1. orthorhombic KAlF<sub>4</sub> (potassium aluminum tetrafluoride) [Cmcm]: DFT-r2SCAN D<sub>calc</sub> 2.88 g/cc, decomposition energy (negative if stable) -9 meV per atom, cohesive energy (E<sub>coh</sub>) 4.98 eV/atom